r2SCAN meta-GGA predicts that an O atom (neighbours Ga at 1.86 Å (which has 4 O), Zn at 1.96 Å (4 O), Zn at 2.00 Å (4 O), Zn at 2.24 Å (4 O); 2.81 Å from the defect) at interstitial H (charge -1; as H on metal; nearest metals Zn at 1.6 Å, Ga at 2.0 Å, Zn at 3.0 Å, Zn at 3.1 Å and In at 3.2 Å) in low-density amorphous InGaZnO4 (5.53 g/cm³) (remark: not checked against measurements; a learned potential made the glass; usually not the lowest form at this charge; without the cell's charged background, about 0.2 eV higher per unit of positive charge; with the core hole its sign may differ) has an initial-state O 1s core-level binding energy shift relative to the O average in the defect-free film of 0.26 eV and an initial-state O 1s core-level binding energy shift relative to the same atom in the defect-free structure of -0.54 eV.